DFT results

LaSc₂Rh₉ (C2/m, no. 12) by HSE06 -> near-Fermi-level density of states (DOS, window half-width ≈ 0.4 eV) 0.660 states/eV per atom
(010)-oriented monoclinic scandium oxyfluoride surface, 7.7 Å film by r²SCAN -> surface energy γ 2.22 J/m2
copper(I) tetracyanoborate (P-43m, no. 215), substitutional Mn impurity at the Cu site, 1 in 4 by r²SCAN -> total spin moment m_s of the cell 4 μ_B, highest spin moment of any atom 3.483 μ_B
YScAg₄ (Cmmm, no. 65) by HISS -> near-Fermi-level density of states (DOS, window half-width ≈ 0.4 eV) 0.316 states/eV per atom
orthorhombic CsMnO4 (Pnma), (001) surface, 4.0 Å film by PBEsol -> IP 7.21 eV
CaPt4P2 (P42/mnm) by LDA -> near-Fermi-level density of states (DOS, window half-width ≈ 0.4 eV) 0.457 states/eV per atom
Y₄Cu₂ZnGa (R-3m, no. 166), neutral Zn antisite on the Y site (next to 4 Cu, 3 Ga and 1 Zn), 32-atom cell, from the pure elements by r2SCAN+SOC (remark: doubtful: it includes the strain energy of another functional's geometry) -> ΔE_f 1.13 eV
La2GaSi5 (Amm2) by HSE06 -> E_f -0.44 eV/atom
Co₂AgAl₃ (P4/mmm, no. 123) by PBEsol -> near-Fermi-level density of states (DOS, window half-width ≈ 0.4 eV) 0.479 states/eV per atom
AgHS (Aem2, no. 39), 2D sheet, 2 layers by HSE06+D3 -> theoretical energy gap 3.40 eV
NaCu₃ZrSe₂S₂ (Cmm2, no. 35) by LMBJ -> hole effective mass (harmonic mean over directions) 1.162 m0
(100)-oriented ordered In₀.₈Ga₀.₂As surface (I-4, no. 82), 14.2 Å film by PBEsol -> IP 4.69 eV
RhPtNi2 (I-4m2), (100) surface, 3.6 Å film by r²SCAN (remark: doubtful) -> spin polarisation in the vicinity of the Fermi level -56.21 %
Ta₃WMn₂ (P4/mmm, no. 123) by PBEsol -> lowest Γ-point phonon frequency excluding acoustic modes (imaginary reported as negative) 76.81 cm⁻¹
TaPd₉Sb₂ (P4/mmm, no. 123), neutral Ta antisite on the Sb site, 24-atom cell by r²SCAN -> near-Fermi-level density of states (DOS, window half-width ≈ 0.4 eV) 0.513 states/eV per atom
RhNi₃Pt (Cm, no. 8) by r²SCAN -> spin polarisation in the vicinity of the Fermi level -56.81 %, highest spin moment of any atom 0.885 μ_B, mixing energy relative to RhNi₄ and RhPt₄ in the I4/m structure -47.76 meV/atom